Computed values

[DD-PBE0 on HSE06 geometries] A-La₂O₃, pair made of interstitial oxygen and aluminum substituting for lanthanum (Oᵢ–Al_La), charge +1, spin 1/2, about C1 symmetry, nucleus: La with 7 O at 2.34 to 2.72 Å, 4.79 Å from the atom with the most spin (remark: the isotropic part lacks core polarization): A_iso(¹³⁹La) = 17.5 MHz, lanthanum-139 axial hyperfine parameter b (with A∥ = a + 2b) = 3.79 MHz